Calculated properties

Formula & Symmetry & System & Method & Result \\
\hline
ordered Ge0.75Si0.25C & Pm & neutral V_{C} (site 1 of 4), 32-atom cell & HSE06 & density of states within about 0.4 eV of the Fermi level 0.225 states/eV per atom \\
Fe5Co3NiPd & Cm & - & PBEsol+DMFT & largest lasting moment of a d shell in the paramagnet 2.576 μB; largest instantaneous moment of a d shell 2.779 μB \\
PoSbBr & P3m1 & Sc_{Po}, 1 in 9 & rVV10 & net spin moment of the cell 1 μB; largest spin moment on one atom 0.132 μB \\
In5Al2N3As4 & R3m & Zn_{In} (site 5 of 5), 1 in 15 & SG4 & density of states within about 0.4 eV of the Fermi level 0.096 states/eV per atom \\